Computed values

Calculations on a neutral Si vacancy (site 3 of 3) in Ge3Si5 in Cmm2 (32-atom cell, Ge-rich) with PET-OMat-S (machine-learned potential) yield a formation energy of 3.03 eV.
Calculations on a Bᵢ⁰ center in fct iron platinum (in-plane strain: +1.6% biaxial, plane: (001), cell size: 32 atoms, μ_Fe at the Fe-rich limit) with DFT-PBE yield a formation energy of 0.59 eV.